Simulation summary

Formula & Symmetry & Functional & Result \\
\hline
Zr3In & Pm-3m & r2SCAN+rVV10 & ρ$_{calc}$ 7.33 g/cm³; E$_{compound}$ − E$_{competing}$ phases -44 meV per atom; cohesive energy per atom 5.46 eV/atom; DOS(E$_F$) 0.69 per eV per atom \\
Se8S & C2 & r2SCAN+rVV10 & ρ$_{calc}$ 4.59 g/cm³; E$_{compound}$ − E$_{competing}$ phases 13 meV per atom; cohesive energy per atom 2.73 eV/atom \\